Computed values

Formula, System, Theory, Remark, Initial-state In 1s binding-energy shift (relative to its element's mean in the defect-free film) [eV], Initial-state In 1s binding-energy shift (relative to the same atom without the defect) [eV]
amorphous InGaZnO4 of low density (5.53 g/cm³), "In atom (bonded to 6 O; 2.85 Å from the defect) at interstitial H (charge -1; as a hydroxyl; nearest metals Ga at 2.4 Å, Ga at 2.5 Å, Zn at 2.5 Å, Zn at 2.7 Å and In at 2.9 Å)", r2SCAN meta-GGA, "not checked against measurements; a learned potential made the glass; metals trap two of the electrons, and in HSE06 such forms are almost never as stable as charge +1; includes a lasting rearrangement of the glass; without the cell's charged background, about 0.2 eV higher per unit of positive charge; with the core hole its sign may differ", -0.50, 0.19